{"compound": "Eu3Rh4Al12", "space_group": "#194", "method": "DFT-r2SCAN", "N(EF) [per eV per atom]": 0.52}